DFT results

[r2SCAN] trigonal ZnGe2I6 (P-3m1, No. 164): ρ = 4.94 g/cm3, formation energy with respect to competing phases = 50 meV/atom, cohesive energy per atom = 2.25 eV/atom
[r2SCAN+rVV10] tetragonal Sn(SeO4)F2 (P4/n, No. 85): ρ = 3.57 g/cm3, formation energy with respect to competing phases = 71 meV/atom, cohesive energy per atom = 3.82 eV/atom
[r2SCAN] monoclinic yttrium oxytungstate: ρ = 6.79 g/cm3, formation energy with respect to competing phases = -52 meV/atom, cohesive energy per atom = 7.02 eV/atom [measured: Y2WO6 (P21/m): density 6630 kg/m³, or 6.63 g/cm³]
[r2SCAN+rVV10] monoclinic LaNbO4 (lanthanum orthoniobate) (C2/c, No. 15): ρ = 5.97 g/cm3, formation energy with respect to competing phases = -80 meV/atom, cohesive energy per atom = 7.20 eV/atom [measured: LaNbO4 (monoclinic, C2/c): density 5.906 g/cm³ (powder, X-ray density, XRD unit cell)]